Pd2AgZn in Fm-3m, neutral Ag-on-Pd antisite defect, supercell of 32 atoms by PBEsol → DOS within ~0.4 eV of EF 0.254 states/eV per atom
Ti4NbC4 in I4/m by HSE06 → DOS within ~0.4 eV of EF 0.292 states/eV per atom
Fe5Co3Pt8 in Pm, neutral Co-on-Fe antisite defect (site 4 of 5), supercell of 32 atoms by PBEsol → DOS within ~0.4 eV of EF 0.919 states/eV per atom, spin polarization near the Fermi level -46.57 %, total magnetic moment per cell 45.26 Bohr magnetons, maximum spin magnetic moment on a single atom 3.035 Bohr magnetons
ordered Mo0.125W0.875N in Imm2 by r2SCAN+D3(BJ)-ATM → DOS within ~0.4 eV of EF 0.315 states/eV per atom
Cs2WOBrCl4 in I4mm by AM05 (remark: doubtful: the average over energy may be far from the value at the Fermi level itself, and can even change the other way) → DOS within ~0.4 eV of EF 0.296 states/eV per atom
Rh5Co7 in P3m1 by r²SCAN → DOS within ~0.4 eV of EF 0.889 states/eV per atom, spin polarization near the Fermi level -38.41 %, maximum spin magnetic moment on a single atom 2.170 Bohr magnetons
HfZrCS in P6_3mc, I dopant on a S site, 1/8 substitution by PBEsol (remark: doubtful) → DOS within ~0.4 eV of EF 0.251 states/eV per atom
CaPt4Ga6 in P-6m2, Si dopant on a Ga site (5-fold site), 1/18 substitution by r²SCAN → DOS within ~0.4 eV of EF 0.337 states/eV per atom
ordered Hf0.75Zr0.25TaNb in Cm by r²SCAN → DOS within ~0.4 eV of EF 1.210 states/eV per atom, excess enthalpy over a mechanical mixture of P3m1 HfTaNb and P3m1 ZrTaNb 0.134 meV/atom
NbRhCu4 in F-43m by vdW-DF-cx → DOS within ~0.4 eV of EF 0.417 states/eV per atom
YNiIn2 in Cmcm by BLYP → DOS within ~0.4 eV of EF 0.546 states/eV per atom
PtCoO2 delafossite, P dopant on a Co site, 1/7 substitution by HSE06 → DOS within ~0.4 eV of EF 0.163 states/eV per atom, spin polarization near the Fermi level 63.17 %, total magnetic moment per cell 1.556 Bohr magnetons, maximum spin magnetic moment on a single atom 0.331 Bohr magnetons